DFT results

Task: estimate the DFT-r2SCAN result for B_Si–C_Si in 4H-silicon carbide (4H polytype, charge 0, C1 symmetry, local vibrational mode: the highest of 5 found about its light atoms, mostly of atoms other than the defect's C and B, in a phonon gap) (remark: its lab check passed, but had no case like this; further local modes may be missing).
Answer: change in harmonic wavenumber when the defect's carbon-12 atom is replaced by carbon-13 -1.0 cm-1 and harmonic frequency shift on substituting ¹³C for ¹²C at a neighbouring site 1.68 Å from the defect C atom -7.1 cm-1

Q: What does DFT-r2SCAN give for Ge on Y's site next to Si on Y's site in cubic Y2O3 in Ia-3 (charge +2, C1 symmetry, local vibrational mode: the 4th highest of 4 found about its light atoms) (remark: its lab check passed, but had no case like this)?
A: The change in harmonic wavenumber when the defect's silicon-28 atom is replaced by silicon-30 is -3.5 cm-1.